First-principles data

Compound & Case & Method & Remark & Result \\
\hline
Si0.5Ge0.5(100)-2×1 capped with one Cl per dimer atom & etch step (*Si)2GeCl2 → the surface without it + GeCl2(g) (GeCl2 leaving; once the site has reacted with 1 Cl2), site with one Ge atom initially bonded to two Cl (2.14, 2.24 Å) and two Si (2.37, 2.46 Å), 1.22 nm² surface cell & rev-vdW-DF2//r2SCAN+rVV10 & not checked against measurements; includes the strain of a crowded layer; one random arrangement of the alloy & reaction energy to the adsorbed products, before desorption 0.34 eV \\
Σ51 (1 1 10)[1-10] symmetric tilt grain boundary in bcc W & - & DFT (r2SCAN) & - & minimum W–W separation 2.45 Å \\
OH adsorbed on Rh(111) precovered with 11.9 O per nm² & 1.01 nm² cell & rev-vdW-DF2 & this method missed its lab check on clean surfaces & formation energy w.r.t. H2O(g) + H2(g) 0.80 eV; coverage-induced change in adsorption energy from the clean surface (positive if weaker) 0.82 eV \\
dried a-SiO2 with strained, exposed Si sites and 1.4 free OH/nm² & GeH4 adsorbed, in-plane cell area 1.45 nm², pressure of the gas 10 Pa & transition-state theory on r2SCAN+rVV10 & not checked against measurements; one patch of a glass that a learned potential made; the slab has a lower form & log10 of the equilibrium site occupancy (fraction of sites) by the intact molecule at 250 °C, neglecting reactions -7.7 \\